DFT results

AlBrSe in No. 31 was studied in hybrid DFT (HSE06), where its computed minimum direct energy gap equals 4.08 eV.
HfN4Sc2Zr in No. 123 was studied in DFT (PBEsol), where its bulk resistivity at room temperature equals 9.3 micro-ohm cm.
BrISn in No. 74 was studied in DFT (r2SCAN), where its optical dielectric constant calculated with r2SCAN equals 8.78.
Within perturbation theory (r2SCAN), BBe2CuS4 in No. 121 (temperature: 300, bands: hse06, carriers: holes, doping: 19) is found to have an ε_∞ used in AMSET of 6.2.
Within r2SCAN with independent particles and HSE06's gap, Ba3CaMoO7 in P21 is found to have a high-frequency dielectric constant ε_∞ in the independent-particle approximation of 4.30, a V-number of 18.6, a variation of the optical absorption onset with polarisation of 0.10 eV, a maximum theoretical power conversion efficiency (PCE) of a solar absorber layer 500 nm thick of 0.6 % and a linear absorption coefficient at a wavelength of 589 nm of 0.00 per μm.
CaCl2CsI in No. 140 was studied in DFT (r2SCAN), where its optical dielectric constant calculated with r2SCAN equals 2.92.
F6SnTe in No. 43 was studied in a learned potential, harmonic, on a structure that the potential relaxed and DFT didn't, where its lowest Γ-point optical phonon frequency from a machine-learned potential (negative if imaginary) equals 22 cm-1, its maximum phonon frequency at Γ from a machine-learned interatomic potential (no NAC) equals 675 cm-1, its minimum phonon frequency over cell-doubling q-points with a machine-learned interatomic potential (negative values denote imaginary frequencies) equals 23 cm-1, its largest imaginary phonon frequency from a machine-learning potential (given as negative, 0 if none) equals 0 cm-1, its phonon ω_max (MLIP) equals 675 cm-1 and its ⟨ω_ph⟩ (ML potential) equals 242 cm-1.
In2O6Zn3 in No. 160 was studied in DFT (PBE), where its formation energy from the elements equals -1.41 eV/atom.
Within DFT (r2SCAN), LiCo2Al4 in P4/mmm is found to have a maximum local magnetic moment of 0.78 μ_B, a saturation magnetic polarisation J_s of 0.00 T, an absolute spin polarisation at the Fermi level of 0.0 % and a ferromagnetic stabilization energy relative to the lowest competing magnetic order of -20.3 meV per magnetic atom.
Within DFT (r2SCAN), AlSnY in No. 63 is found to have a magnetic moment per atom of 0.00 μB per atom.
Hg2Cd in I4/mmm was studied in r2SCAN+rVV10, where its formation energy from the elements equals -0.01 eV/atom.
Al3Ge2La3Pd in No. 189 was studied in DFT (r2SCAN), where its atomic volume equals 22.9 Å^3/atom.
Within hybrid DFT (HSE06), CdI2-type H2O2Zn is found to have a computed minimum direct energy gap of 4.79 eV.
Within r2SCAN+rVV10, O2Sb in No. 52 is found to have a magnetic moment per atom of 0.00 μB per atom.
Within DFT (r2SCAN), Cu2InZr2 in No. 127 is found to have a magnetic moment per atom of 0.00 μB per atom.
Within linear response in PBEsol, LuNb3H8 in Pm-3m is found to have an electron-phonon coupling strength of 0.44.
CaCl4GeLa2 in No. 166 was studied in hybrid DFT (HSE06), where its computed band gap E_g equals 0.67 eV.
pyrite-type O2Rh was studied in DFT (r2SCAN), where its solar absorptance of a flat surface equals 62 % and its daylight transmittance at a film thickness of 200 nm equals 1 %.
As measured, F3La (P-3c1) has a band gap of 9.7 eV. Within hybrid DFT (HSE06), F3La in No. 165 is found to have a computed minimum direct energy gap of 9.78 eV.
Li2Se2Zn in No. 156 was studied in DFT (r2SCAN), where its mass per unit volume equals 4.12 g/cc, its signed distance to the hull of all other phases (positive above) equals 37 meV atom⁻¹ and its energy of cohesion equals 3.10 eV/atom.
ClO6RbSb4 in No. 191 was studied in r2SCAN+rVV10, where its atomic volume equals 21.9 Å^3/atom.
GeO3Ti in No. 148 was studied in rev-vdW-DF2, where its atomic volume equals 14.2 Å^3/atom.
Within derived from perturbation theory for the dielectric response (r2SCAN), BiISe in No. 59 is found to have a highest principal index of refraction of 4.63 and an average transverse effective charge of bismuth of 6.01 e.
Within DFT (r2SCAN), AgNO3·H2O in C2 is found to have an effective electron mass m_n* in the direction of lowest mass of 0.72 m_0, an electron density-of-states effective mass of 2.42 m_0, a vertical energy gap from the conduction band edge to the next band up of 0.43 eV, a minimum energy separation to the next conduction band for states near the CBM of 0.38 eV, a hole effective mass in the lightest direction of 1.19 m_0 and a hole density-of-states effective mass of 10.83 m_0.
Within the Wannier-Mott model (on r2SCAN's masses and permittivity), CuCd2GaTe4 in I-42m is found to have an a_exc (Wannier-Mott) of 87.5 Å and a Wannier-Mott exciton binding energy of 0.009 eV.
BrHg2 in No. 12 was studied in r2SCAN+D4, where its closest approach in energy of the top valence band to the next lower band around the VBM equals 1.92 eV, its hole effective mass in the lightest direction equals 0.11 m_0, its m_h* along the heaviest direction equals 2.21 m_0, its energy separation between the highest and second-highest valence bands at the VBM k-point equals 2.04 eV and its mean in-plane effective mass of holes m_h* equals 0.22 m_0.
Ag2IF·H2O in P21 was studied in r2SCAN+D4, where its atomic volume equals 15.9 Å^3/atom.
CdI in No. 164 was studied in DFT (r2SCAN), where its electron density-of-states effective mass equals 0.23 m_0, its effective electron mass m_n* in the direction of lowest mass equals 0.20 m_0, its effective electron mass m_n* in the direction of largest mass equals 0.26 m_0, its vertical energy gap from the conduction band edge to the next band up equals 2.03 eV, its hole density-of-states effective mass equals 1.96 m_0 and its hole effective mass in the lightest direction equals 0.25 m_0.
F23Hg6Na3Sn4 in No. 5 was studied in r2SCAN with independent particles and HSE06's gap, at long wavelengths, where its independent-particle birefringence Δn in the long-wavelength limit equals 0.438 and its independent-particle refractive index in the long-wavelength limit equals 1.76.
Within hybrid DFT (HSE06), O6TeW in No. 148 is found to have an atomic volume of 12.4 Å^3/atom.
Within hybrid DFT (HSE06), Ag2KP in No. 70 is found to have a computed minimum direct energy gap of 1.31 eV.
Rb2PbGeBr6 in P21 was studied in DFT (r2SCAN), where its magnetic moment per atom equals 0.00 μB per atom.